NaCu2LaP2 (P-3m1) / DFT (r2SCAN) / enthalpy of formation -0.84 eV per atom
AuPd₄In (Cmmm) / DFT (r2SCAN) / enthalpy of formation -0.34 eV per atom